Simulation summary

Formula; Symmetry; Theory; Capacity on filling it with Li [mAh/g]; Largest strain on filling it with Li [%]
V3O4; P2/c; r2SCAN; 61; 1.0